At the ωB97X-D3(BJ) level, the protonolysis reaction RuCl4 + (CH3)3CNH2 → Ru((CH3)3CNH)Cl3 + HCl in the gas phase (remark: a ground state's spin is unsure) shows a R_Ru–Cl (reacting bond in reactant 1) of 2.16 Å, a Mayer bond index for the Ru-Cl bond that reacts in the first reactant of 1.10 and a Hirshfeld charge of Ru in the first reactant of 0.51 e.
At the ωB97X-D3(BJ) level, the gas-phase adduct of Ru(OH)Cl<sub>3</sub> with H<sub>2</sub>O preceding protonolysis to Ru(OH)<sub>2</sub>Cl<sub>2</sub> and HCl (singlet) shows a scissile Ru–Cl bond distance of 2.19 Å, a Mayer bond order of the Ru–Cl bond broken in the reaction of 1.00, a scissile H–O bond distance of 0.97 Å, a Mayer bond order of the H–O bond broken in the reaction of 0.95, a distance between the Ru and O atoms that become bonded in the reaction of 2.19 Å and a MBO of the Ru–O bond that forms in the reaction of 0.36.